Calculated properties

Q: What does r²SCAN+U+rVV10 give for SrMnCl4 (I41/a, No. 88)?
A: The maximum local magnetic moment is 4.38 Bohr magnetons, the saturation magnetization is 0.00 T and the min(E_non-FM) − EFM is -2 meV per magnetic atom.

Task: estimate the PBE result for PbVO3 (P4mm, No. 99).
Answer: formation enthalpy -1.9 eV per atom

Task: estimate the an optimally tuned hybrid with spin-orbit coupling result for PbSn2BrF5 (Cm, No. 8).
Answer: theoretical electronic band gap 4.5 eV

Task: estimate the PBEsol result for Ba(OH)2·H2O (Pm, No. 6).
Answer: mean linear thermal expansion coefficient at 300 K (full QHA, PBEsol) 30.7 ×10⁻⁶ K⁻¹ and fraction of the positive thermal expansion canceled by negative-Grüneisen modes at 300 K (PBEsol) 6 %

Q: What does HSE06 give for ordered CsI0.75Cl0.25 (P4/mmm, No. 123)?
A: The theoretical electronic band gap is 4.9 eV.

Q: What does evGW0 give for potassium tetrahydridoborate (KBH4) (P42/nmc, No. 137)?
A: The theoretical electronic band gap is 10.2 eV.

Q: What does r²SCAN give for Sr2NI (R-3m)?
A: The volumetric mass density is 4.85 g/cm^3 and the E_coh is 3.71 eV per atom.

Task: estimate the r²SCAN result for rubidium trichlorostannate (RbSnCl3) (P63mc, No. 186) (no spin).
Answer: theoretical electronic band gap 3.9 eV

Task: estimate the r²SCAN result for CoPtO4 (Fdd2, No. 43).
Answer: cell volume per atom 10 A^3/atom

Task: estimate the r²SCAN+rVV10 result for Mn2O3F (Cmcm, No. 63).
Answer: formation enthalpy -2.2 eV per atom

Task: estimate the r²SCAN+U result for MnFeO2(OH)2 (Fdd2, No. 43).
Answer: cell volume per atom 8 A^3/atom

Q: What does r²SCAN+rVV10 give for O2H4SeBr2 (P1, No. 1)?
A: The magnetic moment per atom is 0.0 μ_B/atom.

Q: What does HSE06 give for CsLaF4 (P4/mmm, No. 123)?
A: The theoretical minimum vertical gap between the valence and conduction bands is 8.22 eV.

Q: What does r²SCAN give for NbWC (R3m, No. 160)?
A: The magnetic moment per atom is 0.0 μ_B/atom.

Q: What does HSE06 give for Ag2HgO2 (I41/a)?
A: The theoretical minimum vertical gap between the valence and conduction bands is 1.67 eV.

Q: What does rev-vdW-DF2 give for Cs2Ta3O5Cl7 (Amm2) (no spin)?
A: The cell volume per atom is 24 A^3/atom.